an isolated Ti adatom on strained Ag(111) (in-plane ε$_{xx}$ = ε$_{yy}$ = −3%) was studied in r²SCAN+rVV10, where its nearest-neighbour distance to Ag at the preferred adsorption site equals 2.73 Å, its height above the topmost atom of the clean surface at the most stable adsorption site equals 2.12 Å, its QTAIM (Bader) charge at the minimum-energy site equals 0.83 e, its adatom local spin magnetic moment, magnitude, by Hirshfeld analysis at the energetically most favorable site equals 2.46 Bohr magnetons and its energy cost of moving from the fcc to the hcp hollow equals -0.002 eV.